Computed values

Task: estimate the r²SCAN result for a film with its surfaces parallel to the (110) planes of MgSc2Ir (slab thickness of about 9 Å, indexed in the ordered cell, Ir atoms nearest the surface replaced with Ru) (remark: doubtful).
Answer: electronic density of states near the Fermi level (within about 0.2 eV) 0.815 states/eV per atom